Calculated properties

With DFT-r2SCAN, we obtain for a Si dangling bond (backed by two Si and one Ge, a model of the Pb1 centre) near the interface of SiO2 on Si0.75Ge0.25(001) strained to Si (1.0 Å into the Si0.75Ge0.25 from interface 1, total charge -1, reaction: Si-H → bare Si + H in a nearby bond) (remark: one path at one site in one model; the same calculation in HSE06 missed its lab check) an energy of the transition state relative to the neutral passivated site alone and an electron at the conduction edge of Si0.75Ge0.25 of 2.84 eV.